## an O vacancy with added NH near the interface of amorphous HfO2 on amorphous In2O3, 0.0 Å into the amorphous HfO2 from interface 1
r2SCAN results
remark: one site in one model; a metastable level in HSE06; the glass itself may hold the carrier; the passivant doesn't stay bonded at the defect; its depth differs with its charge; the same calculation in HSE06 missed its lab check
transition level above valence band of amorphous In2O3 (+2/+1): 0.96 eV